Simulation summary

| Compound | Symmetry | Method | c33 [GPa] | c44 [GPa] | ν_VRH | Isotropic aggregate VP [km/s] | Polycrystalline transverse sound velocity [km/s] | ΘD (elastic) [K] |
|---|---|---|---|---|---|---|---|---|
| In2 Mg3 O6 | R3m, No. 160 | r2SCAN | 193.8 | 55.69 | 0.332 | 6.581 | 3.300 | 471.7 |
| Mn1 Ta4 | I4/m, No. 87 | HSE06 | 328.8 | 86.68 | 0.330 | 4.595 | 2.313 | 302.4 |
| Cr8 Hf2 Ta1 W1 | P-4m2, No. 115 | PBEsol | 347.6 | 92.33 | 0.341 | 5.572 | 2.739 | 382.9 |
| Lu1 N2 Ta1 | P63/mmc, No. 194 | PBEsol | 544.9 | 201.1 | 0.217 | 6.193 | 3.724 | 545.0 |